| crystal | space group | system | theory | remark | result |
|---|---|---|---|---|---|
| In-Ga-Zn oxide (amorphous, 3:1:1 metal atomic ratio) | - | O atom (bonded to 1 In and 2 Zn; 3.18 Å from the defect) at an O vacancy holding two H (charge 0; as two H on metals; the missing O was bonded to 2 In and 1 Ga; nearest metals In at 1.8 Å, Ga at 2.0 Å, In at 2.9 Å, Zn at 3.1 Å and In at 3.3 Å) | HSE06 on r2SCAN geometries | such values missed their lab check; a learned potential made the glass; includes a lasting rearrangement of the glass | oxygen-17 quadrupolar coupling C_Q 5.73 MHz |
| elementary step SiH2Cl2(ads) → SiHCl2(ads) + H(ads) on CsCl-structured RuSi(110) terminated by both Ru and Si, at Ru precoverage of 16.5 nm⁻² | - | 0.97 nm² cell | RPBE//rev-vdW-DF2 | not checked against measurements; the program warned about an electronic state; an adsorbed state may be short-lived; it may split as it lands; the surface itself rearranges | energy of reaction with all species adsorbed separately -1.94 eV |
| the reaction Si3H8* → SiH3SiH2SiH2* + H* on Si-terminated Mo3Si(110) precovered with 7.4 Br per nm² | - | 1.35 nm² cell | optB88-vdW//rev-vdW-DF2 | the same calculation in rev-vdW-DF2 missed its lab check on clean surfaces' barriers; it may split as it lands; the layer rearranges into a higher form than its reference, and a lower one may exist; only an estimate, as no saddle converged | forward barrier E_a,fwd, referenced to the adsorbed reactant 1.35 eV |
| CeO2 | Fm-3m | mode I cleavage on (311), fluorite-type structure, cut between atomic planes 0.82 Å apart, with O outermost on both sides | r2SCAN | - | unrelaxed E_sep (opening δ = 0.15 Å) 0.128 J/m2; unrelaxed E_sep (opening δ = 0.3 Å) 0.443 J/m2; unrelaxed E_sep (opening δ = 0.45 Å) 0.864 J/m2; unrelaxed E_sep (opening δ = 0.6 Å) 1.331 J/m2; unrelaxed E_sep (opening δ = 0.64 Å) 1.458 J/m2; unrelaxed E_sep (opening δ = 0.8 Å) 1.961 J/m2 |
| OH-terminated α-cristobalite SiO2(101) with 4.9 single Si-OH groups per nm² | - | band of the Si-O stretch of OH bonded to Si (mixed with the bend of OH bonded to Si; motion of the slab's own bonds; the higher in wavenumber of 2 such; 2 modes per cell) at the reacting site after the step O-H* + Hf(MeCp)2Me(OMe) → O-Hf(MeCp)2Me* + MeOH, 1.6 nm² cell | PBEsol | not checked against measurements; the product may have lower forms; rough, from few k-points | IR band intensity per simulation cell (sum over both field directions parallel to the surface) 140 km/mol |
| reaction Rh(acac)(cod)* → Rh(cyclo[CCH2CH2CHCHCH2CH2CH])(acac)* + H* on Rh(211) precovered with 11.2 B per nm² | - | 1.78 nm² cell, acac: acetylacetonate, cod: 1,5-cyclooctadiene | rev-vdW-DF2 | this method missed its lab check on clean surfaces' barriers; the clean surface was searched harder than the layer; it binds differently on the clean surface | ΔΔE_TS (covered − clean, each vs. gas phase) 0.78 eV |
| amorphous Ga-Zn oxide (Ga:Zn = 2:1) | - | O atom (bonded to 2 Ga and 1 Zn at 1.82 to 2.00 Å), defect-free, quenched sample 6 | HSE06 on r2SCAN geometries | such values missed their lab check; a learned potential made the glass | oxygen-17 quadrupolar coupling C_Q 5.49 MHz |
| α-Al2O3 | R-3c | gold incorporated on the aluminum sublattice, charge -1, spin 1/2, about C1 symmetry, nucleus: O with 3 Al at 1.78 to 1.90 Å and 1 Au at 2.42 Å, 2.42 Å from the atom with the most spin | DD-PBE0 on HSE06 geometries | - | isotropic part of the ¹⁷O hyperfine tensor 7.53 MHz; ¹⁷O anisotropic hfi parameter (A∥ − a)/2 0.63 MHz; ¹⁷O quadrupole coupling constant 3.28 MHz; Voronoi spin population of the atom -0.009 electrons |
| adsorbed niobium cluster of 5 atoms on the clean Ta-terminated θ-TaN(0001) surface | - | unreacted with the surface | PBEsol | the same calculation in r2SCAN+rVV10 missed its lab check | energy of the non-flat (heaped or upright) geometry referenced to the flat-lying geometry 1.33 eV |
| the reaction 3 Ni(s) + SiH(CH3)3(g) → Ni3Si(s) + 1/2 C(s) + 5/2 CH4(g) | - | - | optB88-vdW//rev-vdW-DF2 | not checked against measurements | reaction energy (electronic) -1.93 eV; Gibbs free energy of reaction at 200 °C and 1 bar partial pressure of each gas -2.68 eV; Gibbs free energy of reaction at 300 °C and 1 bar partial pressure of each gas -2.83 eV; Gibbs free energy of reaction at 400 °C and 1 bar partial pressure of each gas -2.99 eV |
| gaseous CH2CNCCH | - | - | PBE0-D3(BJ) | - | shortest C-H bond length 1.060 Å; d_max(C-H) 1.08 Å; shortest C-C bond length 1.200 Å; longest C–C bond distance 1.30 Å; shortest C-N bond length 1.220 Å; d_max(C-N) 1.33 Å |
| In-Ga-Zn oxide (amorphous, 3:2:1 metal atomic ratio) | - | In atom (with a share of the trapped electrons; neighbours O at 2.14, 2.17, 2.21 and 2.37 Å; nearest metal Ga at 2.63 Å; 2.1 Å from the defect) at an O vacancy holding one H (charge -1; as H on metal; the missing O was bonded to 2 In, 1 Ga and 1 Zn; nearest metals Ga at 1.6 Å, In at 2.1 Å, In at 2.2 Å, Zn at 2.9 Å and Zn at 3.0 Å) | r2SCAN | not checked against measurements; a learned potential made the glass; it may ionize in a larger cell; metals trap two of the electrons, and in HSE06 such forms are almost never as stable as charge +1; without the cell's charged background, about 0.2 eV higher per unit of positive charge; with the core hole its sign may differ | ΔE_B(In 1s, initial state) with respect to the pristine-film In average -0.13 eV; initial-state chemical shift of the In 1s XPS binding energy from the same atom's defect-free value -0.29 eV |
| the reaction RuF5* → RuF4* + F* on Al/Ru-terminated RuAl(110) | - | - | harmonic transition-state theory on RPBE//rev-vdW-DF2 | it probably has a faster way to split; further bonds break past the saddle | log10 of the forward rate constant in s⁻¹ at 200 °C 13.0; log10 of the forward rate constant in s⁻¹ at 300 °C 13.1; log10 of the forward rate constant in s⁻¹ at 400 °C 13.1; log10 of the reverse rate constant in s⁻¹ at 300 °C, per site at unit coverages 5.1; base-10 logarithm of the reactive sticking coefficient at 300 °C 0.0 |
| Mg3CdTe4 | P-43m | interstitial As, an ordered alloy | HSE06 | - | shortest As–Cd separation, defect charge +1 2.57 Å; shortest As–Cd separation, defect charge -1 2.56 Å |
| amorphous In-Ga-Zn oxide (In:Ga:Zn = 1:3:6) | - | O atom (bonded to 2 Ga and 1 Zn; 2.77 Å from the defect) at an O vacancy holding one H (charge -1; as H on metal; the missing O was bonded to 4 Zn; nearest metals Zn at 1.6 Å, Zn at 1.8 Å, Zn at 1.8 Å, Zn at 2.3 Å and Zn at 3.1 Å) | r2SCAN | such values missed their lab check; a learned potential made the glass; metals trap two of the electrons, and in HSE06 such forms are almost never as stable as charge +1 | oxygen-17 quadrupolar coupling C_Q 5.48 MHz; EFG asymmetry parameter η 0.59 |
| bare (-111) surface of monoclinic HfO2 | - | surface Hf atom (bonded to 6 O, and to Cl of the adsorbate; 1.3 Å below the adsorbate-free surface's top heavy atom; one of 4 alike) beside reacted GeCl4 (split into Cl3Ge (on Hf and O) and Cl (on Hf)), coverage 0.76 per nm² | PBEsol ΔSCF on r2SCAN+rVV10 geometries | its lab check passed, but had no case like this; its calibration, in a metal, may not carry over; other products may be lower; less sure for a transition metal in a compound | BE(Hf 4f7/2) relative to E_vac of the surface prior to adsorption (single-line experimental calibration) 21.34 eV |